{"compound": "double perovskite Sr2LuNbO6", "system": "(010) slab, 5.8 Å slab", "method": "HSE06 hybrid DFT", "ionization potential [eV]": 5.72}
{"compound": "Hg2Zn3Se2Te3", "space_group": "R3m", "system": "(11-20) surface, 6.5 Å film", "method": "HSE06 hybrid DFT", "ionization potential [eV]": 5.79}
{"compound": "CrSeBr", "system": "two-dimensional (2D) nanosheet", "method": "HSE06 hybrid DFT", "ionization potential [eV]": 6.61}
{"compound": "monoclinic Zr2N2O", "space_group": "#12", "system": "(001) slab, 12.2 Å slab", "method": "DFT (PBEsol)", "ionization potential [eV]": 5.40}
{"compound": "monoclinic ZrSnPtS6", "space_group": "#8", "system": "two-dimensional (2D) nanosheet, 2-layer stack", "method": "r2SCAN meta-GGA", "ionization potential [eV]": 6.65}
{"compound": "rhombohedral MgPbSe2", "space_group": "#160", "system": "(11-20) slab, 8.0 Å slab", "method": "r2SCAN meta-GGA", "ionization potential [eV]": 5.00}
{"compound": "monoclinic Ba2ThAg2Se5", "space_group": "#12", "system": "(100) slab, 19.0 Å slab", "method": "r²SCAN+D3(BJ)", "ionization potential [eV]": 4.34}
{"compound": "Ga4Te2SeS", "system": "neutral Ga vacancy (site 5 of 8) in a sheet, supercell of 32 atoms", "method": "r2SCAN meta-GGA", "remark": "doubtful", "ionization potential [eV]": 5.48}